[HSEsol] AgLiTe (F-43m, cubic): theoretical energy gap = 1.56 eV
[HSE06] LiCaAlN2 (P21/c): theoretical energy gap = 3.40 eV
[HSEsol] Zn29SiTe24S6 (P1, triclinic): theoretical energy gap = 1.22 eV
[r2SCAN+rVV10] Al2Ba3As4 (C2/c, monoclinic): theoretical energy gap = 1.31 eV